Task: estimate the DFT-PBEsol result for Lu<sub>5</sub>Zr<sub>2</sub>TiN<sub>8</sub> in #12.
Answer: shear modulus G 167 GPa and E-modulus 399 GPa

Q: What does DFT-PBEsol give for HfZr6TaN8 in Fm-3m?
A: The E<sub>form</sub> is -1.82 eV per atom.

Task: estimate the PBEsol, for the best-conducting or the mean polarisation result for MgZr<sub>2</sub>N<sub>3</sub> in #15 (wavelength: 555, thickness: 200).
Answer: lowest plasmon energy for the electric field along the most conductive direction or averaged over directions 1.88 eV

Task: estimate the r²SCAN+rVV10 result for BiTe2 in C2/m.
Answer: crystal density 7.74 g/cm3, E<sub>hull</sub> (compound itself excluded from the hull) 160 meV atom⁻¹, crystal binding energy relative to isolated atoms 2.58 eV per atom and electronic DOS g(E<sub>F</sub>) 0.538 per eV per atom

Task: estimate the r²SCAN+U result for BeCrB3O7 in R3m.
Answer: E<sub>form</sub> -2.58 eV per atom

Task: estimate the DFT-r2SCAN result for ScCu<sub>3</sub>Ga<sub>2</sub> in #194.
Answer: mean atomic volume 14.4 Å3/atom

Task: estimate the DFT-r2SCAN result for rhombohedral F₆RuTl₄ in R-3c.
Answer: magnetization M 0.00 μ_B/atom

Q: What does anisotropic Eliashberg theory in r²SCAN give for Zr6N5 in P4/mmm?
A: The Tc within anisotropic Migdal-Eliashberg theory at the r2SCAN level is 22.0 K.